DFT results

| compound | case | functional | remark | result |
|---|---|---|---|---|
| amorphous InGaZnO4 (cooled at 3 K/ps) | O atom (bonded to 2 In and 1 Zn; 2.55 Å from the defect) at an O vacancy holding one H (charge -1; as H on metal; the missing O was bonded to 2 In, 1 Ga and 1 Zn; nearest metals Zn at 1.7 Å, Ga at 1.7 Å, In at 2.0 Å, In at 2.3 Å and Zn at 3.2 Å) | DFT (r2SCAN) | such values missed their lab check; a learned potential made the glass; it may ionize in a larger cell; metals trap two of the electrons, and in HSE06 such forms are almost never as stable as charge +1 | ¹⁷O C_Q 5.07 MHz; EFG asymmetry parameter η 0.23 |
| a-InGaO (In:Ga = 3:1) | O atom (bonded to 3 In and 1 Ga; 2.77 Å from the defect) at an O vacancy holding one H (charge -1; as H on metal; the missing O was bonded to 1 In and 2 Ga; nearest metals Ga at 1.7 Å, Ga at 1.9 Å, In at 2.0 Å, In at 3.2 Å and Ga at 3.2 Å) | DFT (r2SCAN) | such values missed their lab check; a learned potential made the glass; it may ionize in a larger cell; metals trap two of the electrons, and in HSE06 such forms are almost never as stable as charge +1 | ¹⁷O C_Q -2.78 MHz; EFG asymmetry parameter η 0.49 |
| amorphous indium gallium zinc oxide with an atomic ratio of In:Ga:Zn = 10:1:1 | O atom (bonded to 3 In at 2.01 to 2.14 Å), quenched sample no. 4, free of defects | r²SCAN with semicore states | such values missed their lab check; a learned potential made the glass | ¹⁷O C_Q 3.80 MHz |
| amorphous indium gallium zinc oxide with an atomic ratio of In:Ga:Zn = 1:1:2 | O atom (bonded to 1 In, 1 Ga and 2 Zn at 1.88 to 2.31 Å), quenched sample no. 6, free of defects | DFT (r2SCAN) | such values missed their lab check; a learned potential made the glass; the sign means little, as η is near 1 | ¹⁷O C_Q -1.86 MHz; EFG asymmetry parameter η 0.96 |
| a-InGaO (In:Ga = 2:1) | O atom (bonded to 2 In and 1 Ga; 2.79 Å from the defect) at an O vacancy holding one H (charge +1; as H on metal; the missing O was bonded to 2 In and 1 Ga; nearest metals In at 2.0 Å, In at 2.1 Å, Ga at 2.8 Å, In at 3.1 Å and Ga at 3.2 Å) | DFT (r2SCAN) | such values missed their lab check; a learned potential made the glass; includes a lasting rearrangement of the glass | ¹⁷O C_Q 5.80 MHz; EFG asymmetry parameter η 0.53 |
| a-InZnO (In:Zn = 5:1) | O atom (bonded to 4 In at 2.10 to 2.46 Å), quenched sample no. 2, free of defects | DFT (r2SCAN) | such values missed their lab check; a learned potential made the glass | ¹⁷O C_Q -1.86 MHz; EFG asymmetry parameter η 0.50 |
| amorphous In-Ga-Zn oxide (In:Ga:Zn = 1:1:4) | O atom (bonded to 4 Zn; 3.29 Å from the defect) at interstitial H (charge +1; as a hydroxyl; nearest metals Zn at 2.5 Å, Zn at 2.5 Å, Zn at 2.6 Å, Zn at 2.7 Å and Ga at 3.2 Å) | HSE06 on r²SCAN geometries | such values missed their lab check; a learned potential made the glass | ¹⁷O C_Q -1.56 MHz |
| amorphous In-Ga-Zn oxide (In:Ga:Zn = 1:3:2) | O atom (bonded to 2 Ga and 1 Zn; 2.89 Å from the defect) at an O vacancy holding one H (charge -1; as H on metal; the missing O was bonded to 3 Ga; nearest metals Ga at 1.4 Å, In at 2.1 Å, Zn at 2.4 Å, Ga at 3.3 Å and Ga at 3.4 Å) | DFT (r2SCAN) | such values missed their lab check; a learned potential made the glass; metals trap two of the electrons, and in HSE06 such forms are almost never as stable as charge +1 | ¹⁷O C_Q 5.14 MHz; EFG asymmetry parameter η 0.48 |
| a-InGaO (In:Ga = 1:1) | O atom (bonded to 1 In and 2 Ga; to 2 In and 2 Ga without the defect; 3.88 Å from the defect) at interstitial H (charge -1; as a hydroxyl; nearest metals In at 2.4 Å, In at 2.5 Å, Ga at 2.8 Å, In at 2.9 Å and In at 3.0 Å) | LAK on r²SCAN geometries | such values missed their lab check; a learned potential made the glass; it may ionize in a larger cell; metals trap two of the electrons, and in HSE06 such forms are almost never as stable as charge +1; includes a lasting rearrangement of the glass | ¹⁷O C_Q 4.05 MHz |
| amorphous indium gallium zinc oxide with an atomic ratio of In:Ga:Zn = 3:1:1 | O atom (bonded to 4 In; 3.78 Å from the defect) at interstitial H (charge -1; as H on metal; nearest metals In at 1.8 Å, Zn at 1.9 Å, Ga at 2.7 Å, In at 2.9 Å and In at 3.3 Å) | LAK on r²SCAN geometries | such values missed their lab check; a learned potential made the glass; usually not the lowest form at this charge | ¹⁷O C_Q -1.52 MHz |
| amorphous indium gallium zinc oxide with an atomic ratio of In:Ga:Zn = 2:2:1 | O atom (bonded to 1 In and 2 Ga at 1.88 to 2.08 Å), quenched sample no. 7, free of defects | HSE06 on r²SCAN geometries | such values missed their lab check; a learned potential made the glass | ¹⁷O C_Q 3.57 MHz |
| amorphous indium gallium zinc oxide with an atomic ratio of In:Ga:Zn = 2:1:1 | O atom (bonded to 1 In, 1 Ga and 1 Zn; 2.91 Å from the defect) at an O vacancy holding one H (charge -1; as H on metal; the missing O was bonded to 1 Ga and 2 Zn; nearest metals Zn at 1.6 Å, Ga at 1.6 Å, Zn at 2.2 Å, Zn at 2.6 Å and In at 3.3 Å) | DFT (r2SCAN) | such values missed their lab check; a learned potential made the glass; the structure isn't a minimum in HSE06; it may ionize in a larger cell; metals trap two of the electrons, and in HSE06 such forms are almost never as stable as charge +1 | ¹⁷O C_Q 4.34 MHz; EFG asymmetry parameter η 0.59 |